Relaxed structures from a DFT study of an adlayer of Me-amd on Al/Cu-terminated θ-CuAl2(101)

They can include metastable forms and reference structures, such as a clean host or a free molecule. Learned potentials proposed many of the starting structures, and made any amorphous part.

A slab (Al64C16Cu32H36N8), relaxed in rev-vdW-DF2 with the first 40 atoms held:
156
Lattice="14.366 0 0 -5.9777 13.0633 0 0 0 25" pbc="T T F"
Al 4.841 0.175 6
Al 9.481 1.808 6
Al -0.245 3.441 6
Al 4.395 5.074 6
Al 9.035 6.707 6
Al -0.691 8.339 6
Al 3.949 9.972 6
Al 8.589 11.605 6
Cu 0.677 1.055 6.348
Cu 5.317 2.688 6.348
Cu 9.958 4.321 6.348
Cu 0.232 5.954 6.348
Cu 4.872 7.587 6.348
Cu 9.512 9.22 6.348
Cu -0.214 10.852 6.348
Cu 4.426 12.485 6.348
Al 12.49 0.901 6.696
Al 2.764 2.534 6.696
Al 7.404 4.167 6.696
Al -2.322 5.8 6.696
Al 2.318 7.433 6.696
Al 6.958 9.066 6.696
Al -2.768 10.699 6.696
Al 1.872 12.332 6.696
Al 7.045 1.556 7.896
Al 11.685 3.189 7.896
Al 1.959 4.822 7.896
Al 6.599 6.455 7.896
Al -3.127 8.088 7.896
Al 1.513 9.721 7.896
Al 6.153 11.353 7.896
Al -3.573 12.986 7.896
Cu 4.492 1.402 8.244
Cu 9.132 3.035 8.244
Cu -0.594 4.668 8.244
Cu 4.046 6.301 8.244
Cu 8.686 7.934 8.244
Cu -1.04 9.567 8.244
Cu 3.6 11.2 8.244
Cu 8.24 12.833 8.244
Al 10.03 0.653 8.562
Al 0.273 2.286 8.578
Al 4.944 3.919 8.563
Al 9.553 5.552 8.578
Al -0.142 7.185 8.562
Al 4.467 8.817 8.578
Al 9.138 10.45 8.562
Al -0.619 12.083 8.577
Al 12.471 0.848 9.722
Al 2.72 2.49 9.683
Al 7.385 4.114 9.723
Al -2.367 5.756 9.684
Al 2.299 7.38 9.722
Al 6.914 9.022 9.683
Al -2.787 10.646 9.722
Al 1.827 12.287 9.683
Cu 8.275 1.746 10.114
Cu 3.189 5.011 10.114
Cu -1.897 8.277 10.114
Cu 7.383 11.543 10.114
Cu 3.628 0.093 10.234
Cu -1.458 3.359 10.235
Cu 7.822 6.625 10.234
Cu 2.736 9.891 10.235
Al 5.758 1.427 10.48
Al 0.673 4.692 10.478
Al 9.953 7.958 10.479
Al 4.867 11.223 10.478
Al 0.984 0.078 10.649
Al 5.178 6.609 10.65
Al 10.264 3.345 10.65
Al 0.092 9.876 10.651
Al 9.96 0.576 11.529
Al 4.872 3.841 11.533
Al -0.212 7.108 11.529
Al 9.067 10.373 11.531
Cu 11.971 1.932 11.934
Cu 6.885 5.199 11.935
Cu 1.8 8.464 11.935
Cu -3.287 11.731 11.935
Cu 7.487 0.312 11.956
Al 0.247 2.28 12.035
Cu 2.4 3.578 11.956
Al 9.526 5.547 12.034
Cu -2.684 6.845 11.957
Al 4.441 8.812 12.035
Cu 6.594 10.11 11.956
Al -0.647 12.079 12.034
Al 7.346 2.799 12.323
Al 2.26 6.063 12.322
Al -2.824 9.331 12.322
Al 6.454 12.595 12.322
Al 3.483 1.421 12.351
Al -1.593 4.691 12.352
Al 7.679 7.954 12.352
Al 2.6 11.222 12.351
H 0.69 0.339 13.854
H 9.949 3.604 13.855
H 4.873 6.868 13.855
H -0.245 10.13 13.857
N -0.04 2.3 13.99
N 9.247 5.574 13.99
N 4.154 8.833 13.991
N -0.921 12.11 13.991
N 4.133 1.179 14.168
N -0.942 4.441 14.167
N 8.332 7.71 14.167
N 3.252 10.974 14.166
H 3.484 3.154 14.422
H -1.484 6.449 14.408
H 7.734 9.702 14.412
H 2.695 12.978 14.408
C 0.392 1.057 14.636
C 9.683 4.334 14.637
C 4.585 7.59 14.637
C -0.486 10.869 14.639
C 4.659 0.075 14.736
C -0.447 3.322 14.737
C 8.846 6.6 14.736
C 3.75 9.857 14.737
C 3.949 2.357 15.023
C -1.097 5.622 15.022
C 8.161 8.89 15.021
C 3.096 12.155 15.021
H 13.947 0.585 15.216
H 8.884 3.879 15.246
H 3.777 7.124 15.225
H 0.426 11.011 15.242
H 1.268 1.21 15.287
H 10.58 4.482 15.26
H 5.468 7.741 15.281
H -1.278 10.429 15.268
H 4.913 2.74 15.399
H -0.131 5.942 15.45
H 9.127 9.243 15.423
H 4.063 12.485 15.436
H -1.813 5.464 15.849
H 3.286 2.161 15.884
H 7.471 8.713 15.865
H 2.391 11.993 15.856
C 4.815 0.048 16.237
C -0.333 3.273 16.24
C 8.989 6.566 16.237
C 3.868 9.811 16.24
H 5.523 0.832 16.551
H -0.114 2.269 16.61
H 0.473 3.945 16.577
H 9.282 5.582 16.608
H 9.754 7.294 16.555
H 4.109 8.812 16.61
H 4.66 10.501 16.574
H -0.794 12.151 16.604
H 3.857 0.264 16.733
H -1.261 3.622 16.715
H 8.049 6.857 16.727
H 2.934 10.141 16.716

A slab (Al64C16Cu32H36N8), relaxed in rev-vdW-DF2 with the first 40 atoms held:
156
Lattice="14.366 0 0 -5.9777 13.0633 0 0 0 25" pbc="T T F"
Al 4.841 0.175 6
Al 9.481 1.808 6
Al -0.245 3.441 6
Al 4.395 5.074 6
Al 9.035 6.707 6
Al -0.691 8.339 6
Al 3.949 9.972 6
Al 8.589 11.605 6
Cu 0.677 1.055 6.348
Cu 5.317 2.688 6.348
Cu 9.958 4.321 6.348
Cu 0.232 5.954 6.348
Cu 4.872 7.587 6.348
Cu 9.512 9.22 6.348
Cu -0.214 10.852 6.348
Cu 4.426 12.485 6.348
Al 12.49 0.901 6.696
Al 2.764 2.534 6.696
Al 7.404 4.167 6.696
Al -2.322 5.8 6.696
Al 2.318 7.433 6.696
Al 6.958 9.066 6.696
Al -2.768 10.699 6.696
Al 1.872 12.332 6.696
Al 7.045 1.556 7.896
Al 11.685 3.189 7.896
Al 1.959 4.822 7.896
Al 6.599 6.455 7.896
Al -3.127 8.088 7.896
Al 1.513 9.721 7.896
Al 6.153 11.353 7.896
Al -3.573 12.986 7.896
Cu 4.492 1.402 8.244
Cu 9.132 3.035 8.244
Cu -0.594 4.668 8.244
Cu 4.046 6.301 8.244
Cu 8.686 7.934 8.244
Cu -1.04 9.567 8.244
Cu 3.6 11.2 8.244
Cu 8.24 12.833 8.244
Al 10.011 0.659 8.582
Al 0.306 2.288 8.566
Al 4.927 3.918 8.588
Al 9.591 5.571 8.57
Al -0.189 7.183 8.583
Al 4.476 8.807 8.592
Al 9.121 10.45 8.564
Al -0.595 12.075 8.568
Al 12.472 0.868 9.714
Al 2.734 2.477 9.728
Al 7.395 4.157 9.656
Al -2.347 5.755 9.717
Al 2.261 7.412 9.671
Al 6.915 9.055 9.665
Al -2.813 10.653 9.69
Al 1.853 12.262 9.742
Cu 3.6 0.093 10.118
Cu -1.441 3.388 10.123
Cu 8.291 1.716 10.248
Cu 3.156 5.039 10.151
Cu 7.817 6.67 10.166
Cu -1.919 8.258 10.233
Cu 2.769 9.89 10.183
Cu 7.373 11.534 10.154
Al 5.698 1.499 10.48
Al 10.372 3.079 10.512
Al 0.194 9.602 10.481
Al 5.26 6.623 10.556
Al 9.845 8.264 10.575
Al 4.65 11.482 10.613
Al -4.929 12.893 10.551
Al 0.573 4.979 10.664
Al 4.921 3.882 11.505
Al 0.275 2.255 11.575
Al 9.464 5.403 11.573
Al -0.711 11.958 11.558
Cu 2.371 3.622 11.947
Cu 6.96 5.262 11.937
Cu -2.91 6.848 11.925
Cu 1.866 8.45 11.935
Cu 6.396 10.17 11.866
Cu 7.331 0.222 11.968
Cu 12.151 2 11.98
Al -0.275 7.157 12.012
Cu -3.2 11.741 11.966
Al 4.415 8.737 12.149
Al 9.025 10.42 12.101
Al 9.89 0.831 12.171
Al 6.466 12.675 12.247
Al 2.699 1.196 12.311
Al 7.447 2.912 12.276
Al 11.973 4.477 12.299
Al 3.005 6.302 12.323
Al 7.502 7.995 12.284
Al -2.173 9.55 12.361
Al 1.816 10.92 12.363
H 5.186 2.051 13.736
N 7.255 1.738 13.869
H 0.427 5.334 13.854
N -0.516 7.204 13.973
N 9.522 1.271 14.104
N 3.719 6.261 14.138
N 8.172 7.995 14.109
N 4.348 8.507 14.121
N 8.781 10.247 14.062
H -5.454 12.338 14.075
H 3.208 4.233 14.248
H 7.667 5.968 14.247
N -1.536 9.291 14.18
H 4.575 10.586 14.18
H -2.102 11.289 14.429
H 11.562 1.529 14.473
C 5.917 1.69 14.473
C 8.307 1.366 14.638
C 0.031 6.014 14.627
H 5.627 0.659 14.738
C -0.982 8.192 14.73
C 8.562 9.119 14.74
C 4.144 7.367 14.781
C 8.91 11.508 14.798
C 3.646 5.012 14.894
C 8.091 6.76 14.887
C 4.609 9.734 14.876
C 10.663 1.226 15.026
C -1.776 10.442 15.055
H 4.647 4.656 15.197
H -0.74 5.452 15.183
H 9.088 6.411 15.213
H 0.862 6.264 15.307
H 5.619 9.74 15.328
H 10.847 0.209 15.42
H 5.838 2.331 15.368
H -4.509 11.579 15.36
H 8.064 11.669 15.488
H -0.86 10.748 15.588
H 3.854 9.909 15.661
H 3.011 5.091 15.794
H 7.442 6.858 15.775
H -2.575 10.257 15.795
H 10.535 1.924 15.868
C 8.06 1.047 16.09
H 7.203 0.363 16.174
C -0.853 8.09 16.231
C 8.755 9.072 16.238
C 4.378 7.29 16.271
H 4.971 6.399 16.522
H 9.439 8.251 16.501
H 0.166 8.38 16.543
H 8.925 0.572 16.558
H -1.017 7.06 16.571
H 9.168 10.004 16.632
H 7.803 1.955 16.661
H 4.901 8.17 16.654
H 3.42 7.199 16.81
H -1.559 8.742 16.753
H 7.802 8.87 16.754

A slab (Al64C16Cu32H36N8), relaxed in rev-vdW-DF2 with the first 40 atoms held:
156
Lattice="14.366 0 0 -5.9777 13.0633 0 0 0 25" pbc="T T F"
Al 4.841 0.175 6
Al 9.481 1.808 6
Al -0.245 3.441 6
Al 4.395 5.074 6
Al 9.035 6.707 6
Al -0.691 8.339 6
Al 3.949 9.972 6
Al 8.589 11.605 6
Cu 0.677 1.055 6.348
Cu 5.317 2.688 6.348
Cu 9.958 4.321 6.348
Cu 0.232 5.954 6.348
Cu 4.872 7.587 6.348
Cu 9.512 9.22 6.348
Cu -0.214 10.852 6.348
Cu 4.426 12.485 6.348
Al 12.49 0.901 6.696
Al 2.764 2.534 6.696
Al 7.404 4.167 6.696
Al -2.322 5.8 6.696
Al 2.318 7.433 6.696
Al 6.958 9.066 6.696
Al -2.768 10.699 6.696
Al 1.872 12.332 6.696
Al 7.045 1.556 7.896
Al 11.685 3.189 7.896
Al 1.959 4.822 7.896
Al 6.599 6.455 7.896
Al -3.127 8.088 7.896
Al 1.513 9.721 7.896
Al 6.153 11.353 7.896
Al -3.573 12.986 7.896
Cu 4.492 1.402 8.244
Cu 9.132 3.035 8.244
Cu -0.594 4.668 8.244
Cu 4.046 6.301 8.244
Cu 8.686 7.934 8.244
Cu -1.04 9.567 8.244
Cu 3.6 11.2 8.244
Cu 8.24 12.833 8.244
Al 10.047 0.671 8.589
Al 0.26 2.268 8.603
Al 4.933 3.917 8.593
Al 9.562 5.562 8.552
Al -0.186 7.181 8.582
Al 4.491 8.827 8.577
Al 9.119 10.444 8.591
Al -0.588 12.082 8.61
Al 2.282 7.373 9.648
Al 1.862 12.318 9.649
Al 2.705 2.528 9.679
Al 7.393 4.181 9.661
Al -2.349 5.725 9.668
Al 6.925 9.046 9.729
Al -2.801 10.666 9.661
Al 12.459 0.855 9.771
Cu 8.252 1.781 10.144
Cu -1.498 3.352 10.135
Cu 3.173 4.988 10.129
Cu 7.371 11.54 10.147
Cu 3.636 0.155 10.154
Cu 7.792 6.639 10.155
Cu -1.902 8.238 10.233
Cu 2.763 9.89 10.247
Al -4.903 13.026 10.52
Al 5.642 1.744 10.583
Al 10.281 3.277 10.58
Al 0.491 4.918 10.611
Al 5.034 6.7 10.589
Al 9.834 8.068 10.559
Al 0.157 9.646 10.551
Al 4.832 11.294 10.556
Al 9.945 0.573 11.608
Al 9.136 10.428 11.632
Al -0.621 12.018 11.568
Al 0.216 2.216 11.714
Cu 6.673 5.28 11.82
Cu -2.932 6.738 11.849
Cu 7.372 0.391 11.875
Cu 2.229 3.623 11.931
Cu 1.805 8.365 11.877
Cu -3.17 11.802 11.899
Cu 12.018 1.992 12.043
Al 9.288 5.457 11.994
Al -0.382 7.169 12.092
Cu 6.593 10.197 12.055
Al 7.688 3.059 12.244
Al 6.958 7.808 12.231
Al 4.336 8.991 12.16
Al 3.241 1.414 12.32
Al 4.758 3.805 12.3
Al 12.158 4.48 12.313
Al 2.468 6.094 12.262
Al -2.441 9.515 12.291
Al 2.111 11.168 12.27
Al 6.559 12.692 12.357
N 8.395 3.063 14.046
N 9.137 5.272 13.964
H 9.404 7.346 14.026
H 0.425 5.532 14.089
N -0.656 7.333 14.062
N 3.885 9.084 14.102
N 2.174 10.689 14.147
H 7.656 1.12 14.234
N 3.827 1.314 14.179
H 5.095 7.376 14.15
N -2.265 9.039 14.17
H -2.722 12.376 14.159
N 4.823 3.424 14.251
H 0.489 11.921 14.274
H 5.912 5.195 14.403
H -3.925 10.296 14.399
C 8.938 4.141 14.642
C 9.519 6.479 14.697
C 8.239 1.841 14.832
C 0.059 6.287 14.801
C -1.43 8.159 14.762
C 2.997 9.821 14.768
C 3.468 0.097 14.906
C 4.34 2.344 14.872
C 4.606 8.058 14.861
H 10.579 6.454 15.01
C -3.22 9.742 15.036
C 1.13 11.334 14.95
H 9.209 1.361 15.059
C 5.379 4.498 15.071
H 0.944 6.677 15.336
H 2.559 0.214 15.524
H -0.597 5.763 15.515
H 3.927 7.447 15.479
H 5.401 8.486 15.497
H 0.489 10.596 15.464
H -1.684 12.795 15.541
H 4.595 5.066 15.604
H 8.876 6.654 15.576
H -3.805 9.042 15.655
H -2.734 10.476 15.702
H 1.539 12.035 15.7
H 7.696 2.015 15.778
H 6.107 4.126 15.812
C 9.333 4.038 16.095
H 9.883 3.102 16.265
C -1.389 8.109 16.274
C 2.883 9.662 16.267
C 4.37 2.295 16.383
H 9.973 4.869 16.405
H 2.146 8.877 16.515
H -0.416 7.761 16.636
H 5.386 2.068 16.75
H -2.154 7.417 16.667
H -1.588 9.094 16.71
H 3.838 9.373 16.714
H 2.548 10.588 16.745
H 3.691 1.536 16.783
H 4.084 3.268 16.802
H 8.447 4.021 16.752

A slab (Al64C20Cu32H45N10), relaxed in rev-vdW-DF2 with the first 40 atoms held:
171
Lattice="14.366 0 0 -5.9777 13.0633 0 0 0 25" pbc="T T F"
Al 4.841 0.175 6
Al 9.481 1.808 6
Al -0.245 3.441 6
Al 4.395 5.074 6
Al 9.035 6.707 6
Al -0.691 8.339 6
Al 3.949 9.972 6
Al 8.589 11.605 6
Cu 0.677 1.055 6.348
Cu 5.317 2.688 6.348
Cu 9.958 4.321 6.348
Cu 0.232 5.954 6.348
Cu 4.872 7.587 6.348
Cu 9.512 9.22 6.348
Cu -0.214 10.852 6.348
Cu 4.426 12.485 6.348
Al 12.49 0.901 6.696
Al 2.764 2.534 6.696
Al 7.404 4.167 6.696
Al -2.322 5.8 6.696
Al 2.318 7.433 6.696
Al 6.958 9.066 6.696
Al -2.768 10.699 6.696
Al 1.872 12.332 6.696
Al 7.045 1.556 7.896
Al 11.685 3.189 7.896
Al 1.959 4.822 7.896
Al 6.599 6.455 7.896
Al -3.127 8.088 7.896
Al 1.513 9.721 7.896
Al 6.153 11.353 7.896
Al -3.573 12.986 7.896
Cu 4.492 1.402 8.244
Cu 9.132 3.035 8.244
Cu -0.594 4.668 8.244
Cu 4.046 6.301 8.244
Cu 8.686 7.934 8.244
Cu -1.04 9.567 8.244
Cu 3.6 11.2 8.244
Cu 8.24 12.833 8.244
Al 9.987 0.649 8.579
Al 0.287 2.29 8.583
Al 4.927 3.924 8.555
Al 9.544 5.551 8.581
Al -0.17 7.196 8.574
Al 4.488 8.816 8.598
Al 9.126 10.452 8.601
Al -0.612 12.077 8.608
Al 12.434 0.903 9.64
Al 2.748 2.541 9.655
Al 7.389 4.098 9.67
Al -2.362 5.738 9.658
Al 2.283 7.402 9.671
Al 6.932 9.042 9.653
Al -2.809 10.674 9.655
Al 1.814 12.322 9.691
Cu 3.607 0.146 10.139
Cu 8.244 1.721 10.13
Cu -1.481 3.352 10.137
Cu 3.149 4.995 10.142
Cu 7.365 11.595 10.141
Cu 7.82 6.605 10.233
Cu -1.894 8.261 10.246
Cu 2.744 9.944 10.166
Al 0.995 0.119 10.575
Al 5.631 1.665 10.574
Al 10.188 3.27 10.633
Al 0.381 5.05 10.599
Al 5.2 6.395 10.562
Al 9.883 8.022 10.567
Al 0.193 9.703 10.568
Al 4.785 11.56 10.592
Al 9.119 10.396 11.55
Al 4.53 8.789 11.552
Al -0.647 12.021 11.651
Cu 2.029 3.637 11.812
Cu 11.904 1.954 11.885
Cu 6.813 5.087 11.86
Cu -2.822 6.731 11.887
Cu 1.96 8.528 11.929
Cu 6.538 10.201 11.878
Cu -3.259 11.848 11.88
Cu 7.336 0.372 11.953
Al 4.646 3.831 11.994
Al 9.334 5.579 12.119
Al -0.283 7.343 12.122
Al 3.054 1.427 12.241
Al 2.336 6.162 12.202
Al 9.913 0.538 12.308
Al 0.083 2.198 12.267
Al 7.586 2.841 12.316
Al 12.148 4.438 12.271
Al 7.256 7.905 12.263
Al -2.293 9.653 12.257
Al 2.403 11.232 12.3
Al 7.022 12.859 12.291
N 4.501 3.652 13.965
H 4.778 5.723 14.023
N 3.741 1.45 14.055
H 0.546 5.772 14.143
N 9.05 5.815 14.092
N -0.664 7.477 14.085
N -2.335 9.119 14.124
H 7.03 10.751 14.124
N 0.148 1.822 14.228
H 10.197 4.066 14.163
N 7.389 7.472 14.155
H 2.172 9.15 14.188
H -4.031 10.335 14.216
N 2.899 11.114 14.18
N 7.588 12.755 14.157
N 9.933 0.135 14.27
H 5.699 8.693 14.333
H -3.021 12.591 14.26
H 11.058 1.882 14.423
H 1.209 3.609 14.372
C 4.292 2.525 14.645
C 4.893 4.857 14.695
C -1.543 8.228 14.749
C 3.565 0.236 14.847
C -0.295 0.727 14.85
C 0.043 6.448 14.849
C 8.243 6.628 14.77
C 9.789 4.812 14.861
C -3.409 9.743 14.904
C 2.417 9.946 14.916
C 7.267 11.526 14.875
C 3.422 12.136 14.881
C 0.699 2.902 15.045
H 5.955 4.827 15.003
C 6.398 8.157 14.993
C 10.507 1.201 15.092
H -1.451 12.794 15.06
H 10.651 5.242 15.405
H -4.059 8.99 15.383
H -0.646 5.835 15.454
H 0.827 6.872 15.504
H 1.495 10.152 15.493
H 8.117 11.155 15.476
H 6.38 11.625 15.53
H 9.732 1.789 15.616
H -0.087 3.453 15.593
H 9.14 4.273 15.572
H 4.255 5.035 15.578
H 5.814 7.447 15.602
H 3.18 9.538 15.601
H 6.85 8.905 15.668
H -3.03 10.434 15.68
H 3.043 0.426 15.803
H 11.227 0.817 15.835
H 1.446 2.539 15.771
C 4.688 2.427 16.1
C -1.679 8.057 16.246
H 5.198 1.472 16.285
C 8.267 6.602 16.284
C -0.223 0.657 16.359
H 5.363 3.236 16.393
C 3.38 12.057 16.391
H -2.395 7.249 16.477
H 0.804 0.424 16.691
H 7.53 5.881 16.678
H 9.251 6.305 16.663
H 8.018 7.583 16.703
H -0.722 7.786 16.704
H -2.045 8.97 16.726
H 2.41 11.666 16.725
H -0.496 1.623 16.805
H 3.804 2.46 16.76
H 4.152 11.365 16.77
H 7.502 12.952 16.767
H 3.538 13.031 16.862

A slab (Al64C20Cu32H45N10), relaxed in rev-vdW-DF2 with the first 40 atoms held:
171
Lattice="14.366 0 0 -5.9777 13.0633 0 0 0 25" pbc="T T F"
Al 4.841 0.175 6
Al 9.481 1.808 6
Al -0.245 3.441 6
Al 4.395 5.074 6
Al 9.035 6.707 6
Al -0.691 8.339 6
Al 3.949 9.972 6
Al 8.589 11.605 6
Cu 0.677 1.055 6.348
Cu 5.317 2.688 6.348
Cu 9.958 4.321 6.348
Cu 0.232 5.954 6.348
Cu 4.872 7.587 6.348
Cu 9.512 9.22 6.348
Cu -0.214 10.852 6.348
Cu 4.426 12.485 6.348
Al 12.49 0.901 6.696
Al 2.764 2.534 6.696
Al 7.404 4.167 6.696
Al -2.322 5.8 6.696
Al 2.318 7.433 6.696
Al 6.958 9.066 6.696
Al -2.768 10.699 6.696
Al 1.872 12.332 6.696
Al 7.045 1.556 7.896
Al 11.685 3.189 7.896
Al 1.959 4.822 7.896
Al 6.599 6.455 7.896
Al -3.127 8.088 7.896
Al 1.513 9.721 7.896
Al 6.153 11.353 7.896
Al -3.573 12.986 7.896
Cu 4.492 1.402 8.244
Cu 9.132 3.035 8.244
Cu -0.594 4.668 8.244
Cu 4.046 6.301 8.244
Cu 8.686 7.934 8.244
Cu -1.04 9.567 8.244
Cu 3.6 11.2 8.244
Cu 8.24 12.833 8.244
Al 9.981 0.658 8.589
Al 0.25 2.279 8.564
Al 4.917 3.922 8.608
Al 9.598 5.564 8.565
Al -0.154 7.173 8.592
Al 4.481 8.828 8.617
Al 9.158 10.469 8.562
Al -0.65 12.056 8.592
Al 7.406 4.138 9.634
Al 12.429 0.882 9.707
Al 2.712 2.494 9.653
Al -2.34 5.75 9.738
Al 2.308 7.385 9.685
Al 6.956 9.043 9.662
Al -2.794 10.633 9.726
Al 1.846 12.282 9.681
Cu -1.919 8.258 10.149
Cu 7.398 11.574 10.134
Cu 8.23 1.784 10.241
Cu -1.501 3.345 10.154
Cu 3.213 5.006 10.246
Cu 7.863 6.615 10.229
Cu 2.724 9.957 10.222
Cu 3.571 0.15 10.254
Al 5.804 1.233 10.291
Al 0.621 4.629 10.537
Al 5.257 6.462 10.494
Al 9.928 7.952 10.531
Al 0.21 9.636 10.473
Al 4.856 11.369 10.492
Al 1.062 0.071 10.596
Al 10.192 3.335 10.64
Al -0.191 7.062 11.531
Al 9.067 10.334 11.52
Al 9.995 0.562 11.579
Al 4.468 8.787 11.639
Al -0.655 11.867 11.597
Cu 6.877 5.123 11.834
Cu 7.449 0.168 11.947
Cu 2.313 3.452 11.91
Cu 1.929 8.436 11.921
Cu 6.559 10.174 11.9
Cu -3.214 11.684 11.946
Cu 11.943 1.98 11.964
Cu -2.687 6.879 12.047
Al 0.144 2.198 12.077
Al 9.426 5.652 12.137
Al 4.038 1.752 12.242
Al 6.721 2.763 12.178
Al 12.074 4.509 12.245
Al 7.106 7.828 12.269
Al 7.117 12.831 12.316
Al 2.207 6.078 12.362
Al -2.891 9.326 12.364
Al 4.571 4.453 12.451
Al 2.234 11.02 12.544
N 6.872 1.736 13.849
H 8.848 2.43 13.894
H -0.46 9.12 13.852
N 4.625 1.107 14
N 0.065 1.995 14.054
H 0.129 4.078 14.084
N 9.076 5.855 14.107
N 1.34 10.14 14.117
H 5.437 10.978 14.091
N 7.969 12.786 14.084
N 7.322 7.421 14.156
H 7.755 10.71 14.155
N 3.353 11.013 14.19
H 2.58 0.798 14.286
H 10.345 4.196 14.298
N 2.315 5.894 14.311
H 0.441 6.823 14.318
N 4.444 4.951 14.362
H 5.5 8.429 14.372
C 5.859 1.125 14.505
C 8.155 1.879 14.547
H 6.457 4.421 14.529
C 0.031 9.77 14.593
C -0.062 0.852 14.725
H -0.624 10.653 14.723
C 4.631 11.412 14.714
H 4.759 12.51 14.666
C 3.526 0.535 14.786
H 8.629 0.907 14.766
C 0.234 3.243 14.793
C 8.281 6.7 14.768
C 8.088 11.527 14.816
H -2.407 12.495 14.834
C 9.966 5.021 14.92
C 2.385 10.435 14.902
C 3.367 5.433 14.996
C 1.189 6.474 15.044
C 6.344 8.113 15.003
H 9.136 11.308 15.09
H 1.241 3.329 15.241
C 5.583 4.543 15.185
H 10.851 5.575 15.282
H 8.045 2.445 15.491
H 6.751 9.022 15.481
H 0.055 9.216 15.546
H -0.534 3.371 15.575
H 1.495 7.345 15.646
H 5.403 3.579 15.699
H 0.69 5.744 15.704
H 7.468 11.502 15.73
H 1.112 12.912 15.707
C 6.168 0.439 15.812
H 3.489 0.948 15.81
H 9.441 4.573 15.78
H 5.946 7.451 15.791
H 4.786 11.084 15.756
H 5.838 5.295 15.949
H -0.614 12.829 16.124
C 0.183 0.794 16.215
C 8.479 6.875 16.259
C 2.486 10.143 16.372
C 3.361 5.455 16.508
H 9.544 6.811 16.513
H 3.23 9.347 16.547
H -5.08 13.057 16.456
H 6.34 1.173 16.618
H 0.577 1.734 16.61
H 8.106 7.847 16.598
H 13.613 0.557 16.747
H 7.956 6.095 16.836
H 1.527 9.816 16.788
H 3.729 4.499 16.908
H 2.366 5.641 16.919
H 4.034 6.242 16.888
H 2.824 11.031 16.927
